a free-standing (101) film of 6 cation layers cut from tetragonal (P42/nmc) HfO2 (indexed on a 3.6 × 3.6 × 5.2 Å cell, bare, doped with 1 Al for Hf and 1 F for O per 45 Å² cell, dopants in the second cation layer) was studied in r2SCAN on r2SCAN+rVV10 geometries (remark: not checked against measurements; the doped film is only metastable), where its solution energy (taking up corundum and HF and giving off monoclinic HfO2 and H2O) equals -0.321 eV per Al and its change on doping in the vacuum-level step (face near the dopants minus far face) equals -0.60 eV.